r2SCAN predicts that Ti2W3 [R-3m] has a basal-plane resistivity due to electron-phonon scattering at room temperature of 28.66 μΩ-cm, a phonon-limited resistivity along the c axis at room temperature of 26.89 μΩ-cm, a λ of 0.614 and an electron mean free path (EMFP) at room temperature of 3.377 nm.

WC gives HfCuSi2 [No. 129] (-1.2% isotropic strain within the (001) plane) a D(E) averaged from about 0.2 eV below to about 0.2 eV above E_F of 0.370 states/eV per atom.

PBEsol gives SrYIn4 [No. 119] a formation energy per atom of -0.34 eV atom⁻¹.

Stillinger-Weber (force field) predicts that Cd3Zn2SeTe4 [R3m] (remark: without LO-TO splitting) has a top zone-centre optical mode of 267 cm-1.

r2SCAN gives Cu2Ag [Fd-3m] (on the lattice of Cu2In) a mean nearest-neighbor separation of 2.638 Å and an average Ag-site bond length (16 nearest neighbors) of 2.958 Å.

PBEsol gives NaBaBi [No. 129] a polycrystalline shear modulus in the Voigt-Reuss-Hill approximation of 15.71 GPa, a polycrystalline Young's modulus (Hill) of 39.10 GPa, a C11 of 51.42 GPa, a C12 of 13.38 GPa and a C13 of 17.02 GPa.

PBEsol gives ordered Sn0.5Ge0.5S [No. 8] a ρ_calc of 4.940 g cm⁻³, a mean nearest-neighbor separation of 2.622 Å, a lattice constant a of 6.857 Å, a b lattice parameter of 3.904 Å, a c of 6.795 Å and an interaxial angle β in the conventional cell of 109.2 degrees.

r2SCAN gives CaZnBr2 [No. 166] (with the lattice vectors of CaHgBr2) a lowest Γ-point phonon frequency excluding acoustic modes (imaginary reported as negative) of 19.79 cm-1, an average high-frequency dielectric constant of 3.485, a zero-frequency electronic refractive index (directional average) of 1.867 and a linear birefringence (e-ray index minus o-ray index) of -0.101.

HSE06 predicts that TaMo3 [No. 71] has a mean atomic volume of 16.0 Å^3/atom.

HSE06 gives Cu2HgSnTeSe3 [No. 8] a formation energy per atom of -0.35 eV atom⁻¹.

PBEsol predicts that Ti2VMo2 [No. 166] has a D(E) averaged from about 0.2 eV below to about 0.2 eV above E_F of 1.267 states/eV per atom, a polycrystalline shear modulus in the Voigt-Reuss-Hill approximation of 53.47 GPa, a polycrystalline Young's modulus (Hill) of 146.2 GPa, a C11 of 248.2 GPa, a C12 of 155.7 GPa and a C13 of 142.5 GPa.

LDA predicts that Al2In2AsSb3 [C2] has a calculated VBM–CBM gap of 0.21 eV.

r2SCAN+rVV10+SOC predicts that Hf4ZnInN2 [No. 187] has a mean atomic volume of 15.9 Å^3/atom.

PBEsol gives In2Al2AsBi3 [No. 115] (remark: without LO-TO splitting) a top zone-centre optical mode of 292 cm-1.

LDA predicts that BaSrPtGe [No. 160] has a D(E) averaged from about 0.2 eV below to about 0.2 eV above E_F of 0.627 states/eV per atom and an average band velocity magnitude at E_F of 2.818 10⁵ m/s.

r2SCAN+SOC predicts that RaCaSe2 [No. 166] has a CBM effective mass of 0.42 m₀.